Calculated properties

Compound	Symmetry	Functional	Shortest Rh–X distance (X in the first shell) [Å]	Maximum first-shell bond length around rhodium [Å]
Pd3Rh3SbBi5	Cm, no. 8	PBE	2.728	2.928